cubic Rb₂SrOsO₆ (Fm-3m) by SevenNet-l3i5+D3(BJ) (machine-learned potential) => formation energy from the elements -1.70 eV/atom
trigonal Na₂BaS₂ (P-3m1) by WC => formation energy from the elements -1.63 eV/atom
hexagonal Ta₆BSi₂ (P-62m) by r2SCAN+rVV10 => formation energy from the elements -0.50 eV/atom
orthorhombic Hf₃Ti₂In (Cmmm) by PET-MAD-S 1.6 (machine-learned potential) => formation energy from the elements -0.09 eV/atom
hexagonal W₅RuN₆ (P-6m2) by r²SCAN => formation energy from the elements -0.07 eV/atom
tetragonal Ag₃Cu (I4/mmm) by PET-OMat-S (machine-learned potential) => formation energy from the elements 0.07 eV/atom
cubic HfAuCuZn (F-43m) by RPA@r2SCAN => formation energy from the elements -0.30 eV/atom
Pt2CuAl (P4/mmm) by optPBE-vdW => formation energy from the elements -0.69 eV/atom
monoclinic LaNi₃ZnAl (P2/m) by LDA (remark: doubtful: it includes the strain energy of another functional's geometry) => formation energy from the elements -0.43 eV/atom
monoclinic ordered CdSe₀.₂₅S₀.₅Te₀.₂₅ (Cm) by r2SCAN+D3(BJ)-ATM => formation energy from the elements -0.71 eV/atom
trigonal HfTi₂SiC₄ (P3m1) by HSE06 (remark: doubtful: it includes the strain energy of another functional's geometry) => formation energy from the elements -0.25 eV/atom
tetragonal AgMnSe₂ (I-42d) by HSE06 (remark: not the ground state; doubtful) => formation energy from the elements -0.41 eV/atom